Simulation summary

Within r²SCAN, Y2RuSi [Amm2] is found to have an E_form of -0.66 eV atom⁻¹.
RbInSn2Cl6 [C2/c] was studied in r2SCAN+rVV10, where its E_form equals -1.37 eV atom⁻¹.
Within r²SCAN, NiSn3 [P63/m] is found to have an E_form of 0.06 eV atom⁻¹.
Within r²SCAN, Ti4AlCO2 [P63/mmc] is found to have an E_form of -1.76 eV atom⁻¹.
Within r²SCAN, Tb2CoGe2 [C2/m] is found to have an E_form of -0.77 eV atom⁻¹.
Within r2SCAN+rVV10, US4Cl [P-1] is found to have an E_form of -1.11 eV atom⁻¹.
ScAuGa2 [P4/mmm] was studied in r²SCAN, where its E_form equals -0.57 eV atom⁻¹.
MnRh5 [Amm2] was studied in r²SCAN, where its E_form equals -0.11 eV atom⁻¹.